Cs3NaBe2H8 (P-3m1) | r2SCAN | number of 5p electrons per cesium atom in filled states: 5.9 | centre of gravity of the occupied Cs 5p states with respect to the top of the valence band: -7.05 eV | number of 1s electrons per hydrogen atom in filled states: 1.2 | centre of gravity of the occupied H 1s states with respect to the top of the valence band: -1.01 eV
Cr4VTe8 (P-3m1) | r²SCAN+rVV10 | principal component of the electric field gradient at the vanadium site: 3.24 ×10²¹ V/m² | quadrupole asymmetry parameter for vanadium: 0.00 | magnitude of C_Q(V): 4.08 MHz | V NQR frequency ν_NQR (highest line): 0.874 MHz